DFT results

Calculations on monoclinic K2 Mn1 O6 Tl2 in C2/m with r²SCAN yield a net magnetic moment of 0.0 μB/atom.
Calculations on tetragonal Ir1 Ni4 Pt5 in P4/mmm with r²SCAN yield a volume of 13 Å³/atom.
With r²SCAN, we obtain for HfP2O7 in Pnnm a distance to the next valence band of 0.00 eV.
Calculations on Cu4OF5 in Pmn21 with r²SCAN yield a site moments (O) of 0.32 μB.